* trigonal Rb2IrAgH6 [#164]: r²SCAN m*_DOS (electrons) 1.9 m0, conduction-band effective DOS at 300 K 6.6e+19 cm⁻³, splitting between the lowest and second-lowest conduction bands 0.57 eV, effective mass of holes 12 m0, valence-band density-of-states effective mass 29 m0, effective density of states for holes at T = 300 K 3.8e+21 cm⁻³
* orthorhombic NaAl5Ti2O12 [#55]: r²SCAN m*_DOS (electrons) 9.6 m0, conduction-band effective DOS at 300 K 7.5e+20 cm⁻³, splitting between the lowest and second-lowest conduction bands 0.00 eV, effective mass of holes 8.6 m0, valence-band density-of-states effective mass 10 m0, effective density of states for holes at T = 300 K 8.5e+20 cm⁻³
* tetragonal BaAgAs [#109]: r2SCAN+rVV10 m*_DOS (electrons) 0.074 m0, conduction-band effective DOS at 300 K 5e+17 cm⁻³, splitting between the lowest and second-lowest conduction bands 1.36 eV, effective mass of holes 0.63 m0, valence-band density-of-states effective mass 2.1 m0, effective density of states for holes at T = 300 K 7.6e+19 cm⁻³
* monoclinic iron(II) carbonate [#15]: r2SCAN+U m*_DOS (electrons) 6.0 m0, conduction-band effective DOS at 300 K 3.7e+20 cm⁻³, E(next same-spin CB) − E(lowest CB) 0.00 eV, effective mass of holes 20 m0, valence-band density-of-states effective mass 14 m0, effective density of states for holes at T = 300 K 1.2e+21 cm⁻³
* triclinic C3H12B5NO10 [#2]: r2SCAN+rVV10 m*_DOS (electrons) 0.94 m0, conduction-band effective DOS at 300 K 2.3e+19 cm⁻³, splitting between the lowest and second-lowest conduction bands 1.06 eV, effective mass of holes 11 m0, valence-band density-of-states effective mass 9.6 m0, effective density of states for holes at T = 300 K 7.5e+20 cm⁻³
* RbZnAuS2 [Cmme]: r2SCAN+rVV10 m*_DOS (electrons) 0.49 m0, conduction-band effective DOS at 300 K 8.7e+18 cm⁻³, splitting between the lowest and second-lowest conduction bands 0.16 eV, effective mass of holes 0.46 m0, valence-band density-of-states effective mass 1.4 m0, effective density of states for holes at T = 300 K 4e+19 cm⁻³
* rhombohedral KNa2PuCl6 [#146]: r2SCAN+rVV10 m*_DOS (electrons) 24 m0, conduction-band effective DOS at 300 K 2.9e+21 cm⁻³, E(next same-spin CB) − E(lowest CB) 0.02 eV, energy of the opposite-spin conduction band minimum above the CBM 1.65 eV, valence-band density-of-states effective mass 26 m0, effective density of states for holes at T = 300 K 3.3e+21 cm⁻³
* monoclinic Cu2ZrTeS2 [#12]: r²SCAN m*_DOS (electrons) 0.80 m0, conduction-band effective DOS at 300 K 1.8e+19 cm⁻³, splitting between the lowest and second-lowest conduction bands 0.49 eV, effective mass of holes 0.60 m0, valence-band density-of-states effective mass 1.4 m0, effective density of states for holes at T = 300 K 4.1e+19 cm⁻³
* tetragonal Cs2KMg2H7 [#139]: r²SCAN m*_DOS (electrons) 4.9 m0, conduction-band effective DOS at 300 K 2.7e+20 cm⁻³, splitting between the lowest and second-lowest conduction bands 0.11 eV, effective mass of holes 1.1 m0, valence-band density-of-states effective mass 3.6 m0, effective density of states for holes at T = 300 K 1.7e+20 cm⁻³
* triclinic Li3BiO3 [#2]: r²SCAN m*_DOS (electrons) 2.4 m0, conduction-band effective DOS at 300 K 9.2e+19 cm⁻³, splitting between the lowest and second-lowest conduction bands 0.56 eV, effective mass of holes 3.7 m0, valence-band density-of-states effective mass 4.3 m0, effective density of states for holes at T = 300 K 2.3e+20 cm⁻³
* tetragonal KCuFeSe2 [#119]: r²SCAN m*_DOS (electrons) 1.2 m0, conduction-band effective DOS at 300 K 3.2e+19 cm⁻³, E(next same-spin CB) − E(lowest CB) 0.15 eV, effective mass of holes 4.9 m0, valence-band density-of-states effective mass 4.6 m0, effective density of states for holes at T = 300 K 2.5e+20 cm⁻³
* orthorhombic gallium iron oxide: r2SCAN+U m*_DOS (electrons) 7.7 m0, conduction-band effective DOS at 300 K 5.4e+20 cm⁻³, E(next same-spin CB) − E(lowest CB) 0.00 eV, energy of the opposite-spin conduction band minimum above the CBM 0.18 eV, effective mass of holes 4.8 m0, valence-band density-of-states effective mass 2.6 m0
* orthorhombic In3AsSe3 [#31]: r2SCAN+rVV10 m*_DOS (electrons) 0.11 m0, conduction-band effective DOS at 300 K 9.2e+17 cm⁻³, splitting between the lowest and second-lowest conduction bands 1.09 eV, effective mass of holes 0.97 m0, valence-band density-of-states effective mass 1.9 m0, effective density of states for holes at T = 300 K 6.3e+19 cm⁻³
* cubic RbK2Bi [#225]: r2SCAN+rVV10 m*_DOS (electrons) 0.11 m0, conduction-band effective DOS at 300 K 9.6e+17 cm⁻³, splitting between the lowest and second-lowest conduction bands 2.02 eV, effective mass of holes 2.4 m0, valence-band density-of-states effective mass 7.2 m0, effective density of states for holes at T = 300 K 4.8e+20 cm⁻³
* orthorhombic V4O9 [#65]: r2SCAN+U m*_DOS (electrons) 4.1 m0, conduction-band effective DOS at 300 K 2.1e+20 cm⁻³, E(next same-spin CB) − E(lowest CB) 0.04 eV, energy of the opposite-spin conduction band minimum above the CBM 0.62 eV, effective mass of holes 2.0 m0, valence-band density-of-states effective mass 1.7 m0
* orthorhombic Mn6O7F5 [#38]: r2SCAN+U m*_DOS (electrons) 1.6 m0, conduction-band effective DOS at 300 K 5e+19 cm⁻³, E(next same-spin CB) − E(lowest CB) 0.90 eV, energy of the opposite-spin conduction band minimum above the CBM 0.49 eV, effective mass of holes 3.4 m0, valence-band density-of-states effective mass 4.8 m0